{"formula": "stepped Si(001)-(2×1) with nonrebonded SB steps, H-terminated except at the reaction site", "case": "reaction SiHCl3(g) → SiCl3* + H* (dissociative adsorption) at two neighbouring atoms of a step's edge (bare Si and bare Si), periodic surface cell, 4.73 nm²", "xc": "rev-vdW-DF2//r²SCAN+rVV10", "remark": "r2SCAN+rVV10 missed its lab check on barriers; a spin crossing wasn't calculated; its electronic state is in doubt", "activation energy with respect to the adsorbed reactant [eV]": 0.27, "TS energy vs. separated reactants [eV]": -0.11, "backward reaction barrier [eV]": 2.11, "overall energy barrier (largest rise from any state to a later one) [eV]": 0.27}
{"formula": "clean p(2×2) Ge(100) with tilted (buckled) surface dimers and adsorbed HCHO", "case": "molecular adsorption, coverage 0.78 nm⁻²", "xc": "ωB97M-V//r²SCAN+rVV10", "remark": "the same calculation in r2SCAN+rVV10 missed its lab check", "E_ad (negative values indicate attraction to the surface) [eV]": -1.32}
{"formula": "amorphous In-Ga-Zn-O (In:Ga:Zn = 3:1:2)", "case": "In atom (neighbours O at 2.12, 2.16, 2.17, 2.22, 2.24 and 2.27 Å; nearest metal Zn at 3.23 Å; 4.0 Å from the defect) at interstitial H (charge 0; as H on metal; nearest metals Zn at 1.9 Å, In at 2.0 Å, Ga at 2.6 Å, In at 2.9 Å and Zn at 3.0 Å)", "xc": "HSE06 on r²SCAN geometries", "remark": "a learned potential made the glass; the structure isn't a minimum in HSE06; this form is never the stable one in HSE06", "spin-up minus spin-down s-electron count in the atomic PAW sphere [electrons]": -0.002, "n_p↑ − n_p↓ within the atomic PAW sphere [electrons]": -0.001, "d-orbital spin population in the atom's PAW sphere [electrons]": 0.001}
{"formula": "HfZrO4", "sg": "Pc", "case": "Pt on Hf's site, net spin 0 μB at charge -2 and 1 μB at charge -3, in a metastable form at charge -2", "xc": "HISS", "remark": "it has rearranged away from the named sites; one charge is never the lowest (negative U); such values missed their lab check", "relaxation energy in charge state -2, from the equilibrium geometry of charge state -3 [eV]": 1.92, "Huang–Rhys factor in charge state -2, starting from the geometry of charge state -3": 44, "effective phonon frequency ħΩ for charge state -2 in the -2/-3 configuration coordinate diagram [meV]": 41, "relaxation energy in charge state -3, from the equilibrium geometry of charge state -2 [eV]": 1.89, "Huang–Rhys factor in charge state -3, starting from the geometry of charge state -2": 61, "effective phonon frequency ħΩ for charge state -3 in the -2/-3 configuration coordinate diagram [meV]": 28}